First-principles data

PBE0-D3(BJ) on r²SCAN+rVV10 geometries predicts that one Xe atom in P-doped amorphous SiO2 (PSG) with eight Si atoms for every P atom (simulation cell Si32P4O74) (single-cell bottleneck in a ring containing 11 silicon, 1 phosphorus and 12 oxygen atoms, center-to-nearest-atom distance 2.09 Å in the pristine glass, closest approach 2.76 Å between Xe and O) (remark: not checked against measurements; the glass is a bond-switching model) has an activation energy of permeability (peak of the lowest-barrier path across the glass, gas-phase reference) of 1.95 eV and a diffusion activation energy E_D (maximum along the most favourable pathway through the glass, measured from the most stable site) of 2.32 eV.

HSE06-D3(BJ)//r²SCAN+rVV10 with a CCSD(T) cluster correction predicts that the reaction SiH3(g) + H* → SiH4(g) (abstraction by a radical) at a surface Ge atom on Ge(110)-H surface (1.36 nm² slab cell) (remark: not checked against measurements) has a reaction energy ΔE, separated reactants → separated products of -0.87 eV, a product-complex energy relative to the separated reactants (products adsorbed, not yet desorbed) of -1.06 eV and an energy cost of desorbing the gaseous product from the surface of 0.19 eV.

optB88-vdW//rev-vdW-DF2 predicts that CCHO* dissociation into HCO* and C* on Ru(0001) (remark: the same calculation in rev-vdW-DF2 missed its lab check) has an intrinsic activation energy of the surface step, from the adsorbed reactant of 0.56 eV.

HSE06 gives N_O-Mg_Hf in baddeleyite-type HfO2 (energetically preferred configuration in each charge state) (remark: the supercell may bias an open shell's anisotropy; not checked against measurements) a Fermi level above E_V at which the stable charge state changes between +2 and +1, for a hydrostatic volume change of -1.5% of 1.968 eV, a Fermi level above E_V at which the stable charge state changes between +2 and +1, for a hydrostatic volume change of +1.5% of 2.053 eV, an ε(+2/+1) − E_VBM at +2% biaxial (001) strain of 1.988 eV, a thermodynamic transition level ε(+2/+1) relative to the valence band maximum, uniaxial stress along [100] giving -1% strain of 2.065 eV and a thermodynamic transition level ε(+2/+1) relative to the valence band maximum, uniaxial stress along [100] giving +1% strain of 1.944 eV.